Simulation summary

Calculations on Ca2 S1 Sb2 Sr2 in I4/mmm, tetragonal with GGA-PBEsol yield an elastic constant C13 of 14.36 GPa, an elastic constant C33 of 93.52 GPa, an elastic constant C44 of 18.88 GPa, a Poisson's ratio (Hill average) of 0.232, a longitudinal speed of sound in a polycrystal of 4.388 km/s and a transverse speed of sound in a polycrystal of 2.592 km/s.

Calculations on Al3 Co1 Rh2 in P4/mmm, tetragonal with GGA-PBEsol yield an elastic constant C13 of 135.6 GPa, an elastic constant C33 of 351.0 GPa, an elastic constant C44 of 127.7 GPa, a largest spin moment on one atom of 0.294 μB, a Poisson's ratio (Hill average) of 0.263 and a longitudinal speed of sound in a polycrystal of 6.851 km/s.

Calculations on Mg1 P2 Pb1 in I4̄2d, tetragonal with GAM yield an elastic constant C13 of 36.23 GPa, an elastic constant C33 of 71.77 GPa, an elastic constant C44 of 36.69 GPa, a Poisson's ratio (Hill average) of 0.263, a longitudinal speed of sound in a polycrystal of 4.298 km/s and a transverse speed of sound in a polycrystal of 2.439 km/s.

With HSE06 hybrid DFT, we obtain for VZn2Al in P4/mmm an elastic constant C13 of 73.26 GPa, an elastic constant C33 of 225.4 GPa, an elastic constant C44 of 97.49 GPa, a Poisson's ratio (Hill average) of 0.221, a longitudinal speed of sound in a polycrystal of 6.228 km/s and a transverse speed of sound in a polycrystal of 3.727 km/s.

With GGA-PBEsol, we obtain for InGa4P5 in I-4m2 an elastic constant C13 of 58.80 GPa, an elastic constant C33 of 125.9 GPa, an elastic constant C44 of 59.69 GPa, a Poisson's ratio (Hill average) of 0.255, a Vickers hardness (empirical estimate) of 7.138 GPa and a longitudinal speed of sound in a polycrystal of 5.769 km/s.

Calculations on Ag1 Li1 Y2 in P4/mmm, tetragonal with GGA-PBEsol yield an elastic constant C13 of 31.78 GPa, an elastic constant C33 of 65.83 GPa, an elastic constant C44 of 32.03 GPa, a Poisson's ratio (Hill average) of 0.267, a longitudinal speed of sound in a polycrystal of 3.983 km/s and a transverse speed of sound in a polycrystal of 2.246 km/s.

Calculations on As1 K1 S2 in P3̄m1, trigonal with GGA-PBEsol yield an elastic constant C13 of 28.21 GPa, an elastic constant C33 of 93.46 GPa, an elastic constant C44 of 27.31 GPa, a Poisson's ratio (Hill average) of 0.255, a longitudinal speed of sound in a polycrystal of 5.198 km/s and a transverse speed of sound in a polycrystal of 2.982 km/s.

With GGA-PBEsol, we obtain for Fe4 Ga3 in I4/mmm, tetragonal an elastic constant C13 of 129.1 GPa, an elastic constant C33 of 197.6 GPa, an elastic constant C44 of 96.03 GPa, a largest spin moment on one atom of 2.312 μB, a Poisson's ratio (Hill average) of 0.325 and a longitudinal speed of sound in a polycrystal of 5.300 km/s.

With HSE12s, we obtain for Au1 Mo1 Pt2 in P4/mmm, tetragonal an elastic constant C13 of 186.4 GPa, an elastic constant C33 of 302.5 GPa, an elastic constant C44 of 82.01 GPa, a Poisson's ratio (Hill average) of 0.342, a longitudinal speed of sound in a polycrystal of 4.311 km/s and a transverse speed of sound in a polycrystal of 2.113 km/s.

Calculations on GaAlB2N4 in R3m with GGA-PBEsol yield an elastic constant C13 of 107.9 GPa, an elastic constant C33 of 678.2 GPa, an elastic constant C44 of 114.8 GPa, a Poisson's ratio (Hill average) of 0.272, a Vickers hardness (empirical estimate) of 20.45 GPa and a longitudinal speed of sound in a polycrystal of 9.995 km/s.

With GGA-PBEsol, we obtain for Ga1 Li1 O4 Zn2 in I4̄2m, tetragonal an elastic constant C13 of 105.1 GPa, an elastic constant C33 of 151.4 GPa, an elastic constant C44 of 70.93 GPa, a Poisson's ratio (Hill average) of 0.337, a longitudinal speed of sound in a polycrystal of 5.868 km/s and a transverse speed of sound in a polycrystal of 2.913 km/s.

Calculations on Au1 Ge2 La1 in R3̄m, rhombohedral with GGA-PBEsol yield an elastic constant C13 of 68.99 GPa, an elastic constant C33 of 106.0 GPa, an elastic constant C44 of 43.79 GPa, a resistivity times mean free path, ρλ (mean over directions) of 31.47 10⁻¹⁶ Ω m², a resistivity times mean free path, ρλ (in the basal plane) of 28.87 10⁻¹⁶ Ω m² and a resistivity times mean free path, ρλ (along c) of 38.39 10⁻¹⁶ Ω m².

Calculations on C1 N1 V1 Zr1 in R3m, rhombohedral with HSE06 hybrid DFT yield an elastic constant C13 of 169.5 GPa, an elastic constant C33 of 535.4 GPa, an elastic constant C44 of 198.0 GPa, a Poisson's ratio (Hill average) of 0.233, a longitudinal speed of sound in a polycrystal of 8.924 km/s and a transverse speed of sound in a polycrystal of 5.268 km/s.

With HSE06+D3(BJ), we obtain for Cl1 H2 Lu1 in R3̄m, rhombohedral an elastic constant C13 of 9.93 GPa, an elastic constant C33 of 56.10 GPa, an elastic constant C44 of 13.19 GPa and a Poisson's ratio (Hill average) of 0.235.

With GFN1-xTB (tight binding), we obtain for B3N2As in R32 (remark: doubtful: it relaxed to a cell whose proportions differ from the given one's by over 8%) an elastic constant C13 of 16.78 GPa, an elastic constant C33 of 47.43 GPa, an elastic constant C44 of 3.84 GPa and a Poisson's ratio (Hill average) of 0.270.

With GGA-PBEsol, we obtain for Cd2Mg5S7 in R3m an elastic constant C13 of 40.45 GPa, an elastic constant C33 of 93.75 GPa, an elastic constant C44 of 15.52 GPa, a Poisson's ratio (Hill average) of 0.361, a longitudinal speed of sound in a polycrystal of 5.309 km/s and a transverse speed of sound in a polycrystal of 2.473 km/s.